First-principles data

1. Mg4W3TeO16 in C2, No. 5: DFT (PBEsol) ΔH_mix relative to MgWO4 (P2/c) and MgTeO4 (P2/c) -5.549 meV/atom
2. Sr-Pt-Ga-Bi compound Sr2Pt4Ga3Bi in C222, No. 21, Sn_Ga (4-fold site), 1 out of 9: r2SCAN meta-GGA density of electronic states g(E) within roughly 0.4 eV on either side of the Fermi level 0.401 states/eV per atom
3. ScTeSe4 in C2/m, No. 12: rVV10 theoretical bandgap energy 0.00 eV
4. calcium hafnium oxide Ca2Hf3O8 in C2/m, No. 12: HSE06 hybrid DFT (remark: doubtful: it includes the strain energy of another functional's geometry) formation enthalpy -3.56 eV per atom
5. Sr-La-Ir compound SrLaIr in P2_1/m, No. 11, Pt_Ir, 1 out of 8: r2SCAN+SOC (remark: doubtful: it includes the strain energy of another functional's geometry) substitutional energy -1.10 eV
6. magnesium mercury oxide MgHg4O5 in I4/m, No. 87: r2SCAN meta-GGA density of electronic states g(E) within roughly 0.4 eV on either side of the Fermi level 0.228 states/eV per atom
7. YTe2, (100) film, about 11 Å thick: DFT-LDA (remark: doubtful) density of electronic states g(E) within roughly 0.2 eV on either side of the Fermi level 0.408 states/eV per atom
8. LiBaBi in P63/mmc, (11-20) surface, 5.0 Å film: revTPSS (remark: doubtful: it includes the strain energy of another functional's geometry) surface energy γ 0.54 J m-2
9. Be-Fe-Cu compound Be7FeCu8 in Cmmm, No. 65, middle one of the dopant pairs: r2SCAN meta-GGA (remark: doubtful) binding energy E_b of the defect pair (negative for attraction) -0.066 eV
10. Ca3Au9Sn2 in C2/m: PET-MAD-S 1.6 (machine-learned potential) (remark: doubtful: it relaxed to a cell whose proportions differ from the given one's by over 8%) wavenumber of the lowest-lying optical phonon at the Brillouin zone centre (negative if imaginary) 20.63 cm-1
11. barium lanthanum oxide Ba3LaO4 in C2/m, No. 12, (010) facet, slab thickness = 3.8 Å: HSE06 hybrid DFT electron work function 2.19 eV
12. SrAu2Ag2 in I4/mmm, (100) surface, 6.2 Å film: HSE06 hybrid DFT theoretical bandgap energy 0.00 eV
13. potassium lithium lead oxide K2Li2PbO4 in C2/m, No. 12: HSE06 hybrid DFT unit-cell parameter a 12.15 angstrom, b lattice parameter 3.375 angstrom, lattice parameter c 6.338 angstrom, mass density 4.959 g/cm3, mean nearest-neighbour distance 2.162 angstrom, ∠(a, c) of the conventional cell 110.6 deg
14. Pb2SeTe in I4_1/amd, No. 141: HSE06 hybrid DFT median photon energy of the optical transitions 2.622 eV
15. GaAlNP in P3m1: PET-OMat-S (machine-learned potential) elastic stiffness c44 41.15 GPa, Poisson's ratio (Hill) 0.276, calculated Vickers hardness (empirical relation) 7.852 GPa, longitudinal acoustic velocity (polycrystalline average) 6.746 km/s, isotropic aggregate V_S 3.752 km/s, Debye temperature from elastic constants 494.5 K
16. hafnium iron germanide HfFeGe in P4/nmm, No. 129, (001) facet, slab thickness = 12.4 Å: DFT-LDA density of electronic states g(E) within roughly 0.2 eV on either side of the Fermi level 0.410 states/eV per atom